Simulation summary

Q: What does r²SCAN on r²SCAN+rVV10 geometries give for a surface Hf atom (bonded to 6 O, and to Cl of the adsorbate; 1.8 Å below the adsorbate-free surface's top heavy atom; one of 2 alike) beside intact adsorbed SiMeCl3 on surface-hydroxylated m-HfO₂(1̄11) (2.3 OH_t and 2.3 OH_br per nm²) (adsorbate coverage of 0.76 per nm²) (remark: at best metastable, as a reacted form is lower)?
A: The Hf Bader charge (ground state) is 2.64 e, the Bader charge on core-ionised Hf, counting the hole's positive charge is 2.77 e and the range of initial-state Hf 4f7/2 core-level shifts among like atoms (max − min) is 0.23 eV.